Formula	Symmetry	Case	Functional	Remark	Result
monoclinic HfO2	P21/c	Sr on Hf's site next to a vacancy of O, in its lowest form at each charge	DD-r²SCAN	not checked against measurements	transition level ε(-/2-) measured from the VBM 5.49 eV; ∂(ε(-1/-2) − E_VBM)/∂P 17 meV/GPa; rate of change with pressure of EC − ET for the (-1/-2) level -9 meV/GPa
wurtzite GaN	P63mc, #186	Ca dopant on a Ga site complexed with a Mn dopant on a Ga site, charge -1, spin 2, about Cs symmetry, nucleus: Mn with 4 N at 1.87 to 2.04 Å, part of the defect and with the most spin	HSE06	transition-metal guests' couplings missed their lab check; the orbital term is left out, and may be large	⁵⁵Mn isotropic hyperfine coupling constant -97.4 MHz; ⁵⁵Mn dipolar HFC constant (A∥ − A_iso)/2 19.4 MHz